{"formula": "NiV2Se4 (010)", "sg": "#12", "case": "8.3 Å thick film", "xc": "HISS", "remark": "doubtful: it includes the strain energy of another functional's geometry", "surface energy γ [J/m²]": 0.55}
{"formula": "ordered CdSn0.5Si0.5P2 (100)", "sg": "#82", "case": "5.8 Å thick film", "xc": "DFT-PBEsol", "surface energy γ [J/m²]": 0.72}
{"formula": "Sr2CuO2Br (11-20)", "sg": "#166", "case": "8.0 Å thick film", "xc": "SG4", "remark": "doubtful: it includes the strain energy of another functional's geometry", "surface energy γ [J/m²]": 0.60}
{"formula": "YCuP (11-20)", "sg": "#187", "case": "9.7 Å thick film", "xc": "DFT-HSE06", "remark": "doubtful: it includes the strain energy of another functional's geometry", "surface energy γ [J/m²]": 1.52}
{"formula": "SrNiSi2 (11-20)", "sg": "#160", "case": "5.8 Å thick film", "xc": "HSE03", "remark": "doubtful: it includes the strain energy of another functional's geometry", "surface energy γ [J/m²]": 0.91}
{"formula": "La7Bi3N2", "sg": "Cmmm", "case": "(100) surface, 7.7 Å film", "xc": "BEEF-vdW", "remark": "doubtful: it includes the strain energy of another functional's geometry", "surface energy γ [J/m²]": 0.70}
{"formula": "Sr3Cr2O8 (100)", "sg": "#5", "case": "4.3 Å thick film", "xc": "DFT-HSE06", "remark": "doubtful: it includes the strain energy of another functional's geometry", "surface energy γ [J/m²]": 0.75}
{"formula": "RhInBi (110)", "sg": "#216", "case": "6.8 Å thick film", "xc": "DFT-r2SCAN", "surface energy γ [J/m²]": 0.77}